First-principles data

Compound	Symmetry	Method	Average distance between Cl and its 6 nearest neighbours [Å]	Average distance between Br and its 6 nearest neighbours [Å]
TlNa2KBrCl3	Pm	HSE	3.054	3.125
Rb3Cs3H3BrCl2	Cm	r²SCAN	3.382	3.471